Simulation summary

DFT-r2SCAN gives ZnCr$_{4}$GeC$_{2}$ (P-6m2) a R at λ = 450 nm of 47 %, a R at λ = 550 nm of 49 %, a R at λ = 633 nm of 53 % and a R at λ = 650 nm of 55 %. DFT-r2SCAN predicts that Sr2Au3Zn4Bi (P-4m2) has a R at λ = 450 nm of 64 %, a R at λ = 550 nm of 62 %, a R at λ = 633 nm of 62 % and a R at λ = 650 nm of 63 %.